Crystal & Symmetry & System & Method & Remark & Result \\
\hline
tetragonal BaAuSn3 & I4mm, tetragonal & -2% biaxial strain in the (001) plane & MVS & - & density of states N(E) averaged over approximately E_F ± 0.2 eV 0.186 states/eV per atom \\
trigonal HgSbAs & P3m1, trigonal & - & LDA & - & density of states N(E) averaged over approximately E_F ± 0.2 eV 0.296 states/eV per atom \\
orthorhombic Nb2PtLi3 & Pmm2, orthorhombic & on the lattice of Nb2PtPd3 & OFR2 & - & density of states N(E) averaged over approximately E_F ± 0.2 eV 0.655 states/eV per atom \\
FeCu2Al4 & R-3m & - & optB88-vdW & - & density of states N(E) averaged over approximately E_F ± 0.2 eV 0.346 states/eV per atom \\
PtB2SiO6 & R-3 & - & BLYP & - & density of states N(E) averaged over approximately E_F ± 0.2 eV 0.976 states/eV per atom \\
tetragonal Cu3GaTe4 & I-42m, tetragonal & on the lattice of Ag3GaTe4 & PBEsol & - & density of states N(E) averaged over approximately E_F ± 0.2 eV 0.719 states/eV per atom; VRH shear modulus G 15.46 GPa; Young's modulus E in the Hill approximation 38.55 GPa; elastic constant C11 38.80 GPa; elastic constant C12 18.32 GPa; elastic constant C13 18.50 GPa \\
rhombohedral Rh4Fe & R-3m, rhombohedral & at 8 GPa & LDA & - & density of states N(E) averaged over approximately E_F ± 0.2 eV 1.279 states/eV per atom; spin polarization near the Fermi level -0.27 %; largest atomic spin magnetic moment 2.358 μ_B \\
tetragonal La5CoSn & P4/mmm, tetragonal & -2.4% biaxial strain in the (001) plane & r2SCAN & - & density of states N(E) averaged over approximately E_F ± 0.2 eV 1.107 states/eV per atom; E(ε) − E(0) 8.334 meV per atom; ⟨σ_∥⟩ (tension positive) -1.746 GPa \\
tetragonal Ti2IrPtNi2Zn2 & P-4m2, tetragonal & - & BLYP & - & density of states N(E) averaged over approximately E_F ± 0.2 eV 0.637 states/eV per atom \\
cubic LaTiO3 & Pm-3m, cubic & at 8 GPa & SCAN & - & density of states N(E) averaged over approximately E_F ± 0.2 eV 0.388 states/eV per atom \\
hexagonal Sn6PdSe2 & P-62m, hexagonal & - & HSE06 & - & density of states N(E) averaged over approximately E_F ± 0.2 eV 0.360 states/eV per atom \\
tetragonal Au4Ge & I-42m, tetragonal & on the lattice of Au4Si & HSE06 & - & density of states N(E) averaged over approximately E_F ± 0.2 eV 0.092 states/eV per atom \\
cubic Nb6AlSb & Pm-3, cubic & on the lattice of Nb6AlGa & PBEsol & - & density of states N(E) averaged over approximately E_F ± 0.2 eV 1.306 states/eV per atom \\
orthorhombic TiW3 & Immm, orthorhombic & - & PBEsol & - & density of states N(E) averaged over approximately E_F ± 0.2 eV 0.727 states/eV per atom; average v_F 4.577 10⁵ m/s \\
cubic NbGaF3 & Pm-3m, cubic & - & vdW-DF-cx & - & density of states N(E) averaged over approximately E_F ± 0.2 eV 1.231 states/eV per atom \\
trigonal TiCo2NiSi5 & P3m1, trigonal & - & PBEsol & - & density of states N(E) averaged over approximately E_F ± 0.2 eV 0.380 states/eV per atom \\
Ti3Co3GeSi2 & P-6 & -1.5% uniaxial strain along [0001] & r2SCAN & - & density of states N(E) averaged over approximately E_F ± 0.2 eV 0.740 states/eV per atom; E(ε) − E(0) 2.161 meV per atom; applied uniaxial stress (σ > 0 for tension) -3.180 GPa \\
hexagonal Pt5Cu & P-6m2, hexagonal & - & PBEsol & - & density of states N(E) averaged over approximately E_F ± 0.2 eV 1.314 states/eV per atom \\
orthorhombic Ni2HfSi & Pmma, orthorhombic & - & PBEsol & - & density of states N(E) averaged over approximately E_F ± 0.2 eV 0.540 states/eV per atom \\
monoclinic FeIr3Pd3 & Cm, monoclinic & - & HSE06 & not the ground state & density of states N(E) averaged over approximately E_F ± 0.2 eV 0.593 states/eV per atom; spin polarization near the Fermi level -5.52 %; largest atomic spin magnetic moment 3.652 μ_B \\
monoclinic ZrSnSe2Te2 & P2/m, monoclinic & - & LDA (VWN) & - & density of states N(E) averaged over approximately E_F ± 0.2 eV 0.460 states/eV per atom \\
La4IrRh3Au2 & Cm & +2.25% uniaxial strain along [100], other dimensions held & r²SCAN+SOC & - & density of states N(E) averaged over approximately E_F ± 0.2 eV 0.612 states/eV per atom \\
Cu3Au-type ZrIr3 & - & at 2 GPa & BEEF-vdW & - & density of states N(E) averaged over approximately E_F ± 0.2 eV 0.736 states/eV per atom; average v_F 4.899 10⁵ m/s; VRH shear modulus G 153.7 GPa; Young's modulus E in the Hill approximation 386.9 GPa; elastic constant C11 404.6 GPa; elastic constant C12 198.8 GPa \\
monoclinic Co3Ag2Cu & C2/m, monoclinic & on the lattice of Co3Pt2Cu & PBEsol & - & density of states N(E) averaged over approximately E_F ± 0.2 eV 0.837 states/eV per atom; spin polarization near the Fermi level -61.70 %; largest atomic spin magnetic moment 1.617 μ_B \\